DFT results

Within PBE, Ge3Si3N8 [No. 6] ((100)-plane biaxial strain: -1.2%) is found to have an electron band mass of 0.37 mₑ.
Sn2GeSi [R3m] was studied in PBE0, where its calculated direct gap Eg,dir equals 0.778 eV.
Within LDA, Ni2Pt [No. 63] is found to have a formation energy per atom of -0.06 eV atom⁻¹.
Within PBE+D3(BJ), MoSeTe [No. 186] ((0001)-plane biaxial strain: -1.6%) is found to have a V/N of 21.1 A^3/atom.
Within PBEsol, In4TeSe2S [Fmm2] (-2% biaxial strain in the (001) plane) is found to have a V/N of 26.4 A^3/atom.
Ba2CsPCl2 [No. 187] was studied in PBEsol+D3(BJ), where its V/N equals 34.4 A^3/atom.
Within PET-OMAD-S (machine-learned potential), Zr3N2O3 [No. 63] (+1% strain applied along the [001] axis) is found to have a V/N of 14.2 A^3/atom.
Within CHGNet 0.3.0 (machine-learned potential), GaInPSb [No. 25] ((001)-plane biaxial strain: -1.6%) (remark: doubtful: it relaxed to a cell whose proportions differ from the given one's by over 8%) is found to have a V/N of 27.1 A^3/atom.